Ca₂Ag₁₇ in No. 166 / r²SCAN / nearest neighbours (Ag–Ag): 2.77 Å / nearest neighbours (Ca–Ag): 3.35 Å
ZrPdAl in No. 194 / r²SCAN / nearest neighbours (Pd–Al): 2.64 Å / nearest neighbours (Zr–Zr): 2.85 Å